Crystal & Symmetry & Case & Method & Remark & Result \\
\hline
rhombohedral perovskite LaAlO3 & - & neutral vacancy on the O sublattice (VO), O-rich & DFT (r2SCAN) & - & formation energy E_f 6.7 eV \\
Ag2 O7 W2 & P-1 & vacancy on the O sublattice (VO), site 2i at 0.17 0.51 0.7 & r2SCAN with HSE06 band edges & further charges may be stable & ZPL for capture of a valence-band hole (initial charge state 0) 1.80 eV; Franck–Condon relaxation energy on hole trapping by the 0 charge state 0.66 eV; average phonon energy ⟨ħω⟩ for hole trapping at a defect of charge 0 46 meV; lower limit of the Huang-Rhys parameter for hole capture at q = 0 14.5; classical nonradiative hole-trapping barrier (defect charge 0 before capture) 0.49 eV; luminescence band maximum for radiative capture of a hole by the defect with charge 0 1.14 eV \\
B2 FeRh (1 0 0) surface & - & outermost layer a half layer of Fe, subsurface Rh & DFT (r2SCAN) & - & outward displacement of the outermost Fe atoms relative to the slab centre -0.13 Å \\
Ni2 Si2 Zr1 (1 0 3) surface & I4/mmm & outermost layer Ni, subsurface Si & DFT (r2SCAN) & - & mean tensile surface stress (τ_11 + τ_22)/2 1.5 N/m \\
Cl4 Gd1 Li1 (1 0 1) surface & I4_1/a & outermost layer Cl, subsurface Li, from the bulk band edges & DFT (r2SCAN) & - & electron affinity 4.6 eV \\
Br1 Mo1 Nd1 O4 & P-1 & antisite Mo on the Nd sublattice (MoNd), site 2i at 0.1 0.36 0.23 & r2SCAN with HSE06 band edges & further charges may be stable & N_unpaired (excluding 4f, q = +3) 0.00; N_unpaired (excluding 4f, q = +2) 1; N_unpaired (excluding 4f, q = +1) 2; N_unpaired (excluding 4f, q = 0) 3; N_unpaired (excluding 4f, q = -1) 4 \\
spinel Ge3N4 & - & vacancy on the N sublattice (VN) & r2SCAN with HSE06 band edges & - & luminescence band width at room temperature for capture of an electron by the defect with charge +2 0.56 eV \\
α-quartz SiO2 & - & C-S pair (CO–SO) & hybrid DFT (HSE06) & C_O–S_O(-1) has rearranged away from the named sites & acceptor level (0/-1) above E_v 4.87 eV; acceptor level (0/-1) below E_c 2.92 eV \\